Co (P6$_3$/mmc), cleavage fracture on a (0001) plane decorated with Ag_Co substitutional defects, Γ_Ag = 4.78 nm⁻² (1 per 4 primitive 2D cells), cell charge q = 0, cleaved between atomic planes spaced by 1.98 Å by r2SCAN on rescaled PBEsol geometries (remark: the same calculation in PBEsol missed its lab check) -> segregation energy per Ag atom from the bulk to the relaxed fracture surface (negative for an embrittler) -1.33 eV, relaxed (W$_{sep}$ − W$_{sep}$,pure)/W$_{sep}$,pure -23.0 %